Simulation summary

rev-vdW-DF2//r2SCAN+rVV10 run on a-HfO2 with a surface OH coverage of 6.7 per nm², reaction [C6H4FN]H* + Hf(NMe2)4 → [C6H4FN]Hf(NMe2)3* + HNMe2 (Hf(NMe2)4 = tetrakis(dimethylamido)hafnium) at a full inhibitor layer of FC6H4NH2 (bound by FC6H4NH2 + OH* → C6H5NF* + H2O; 3.3 per nm²), less one molecule per cell,, 1.19 nm² supercell (remark: not checked against measurements; one patch of a glass that a learned potential made; other bonds change too) finished: reaction energy before product desorption, relative to the separated reactants = -1.06 eV, reaction energy between isolated reactants and isolated products = -0.76 eV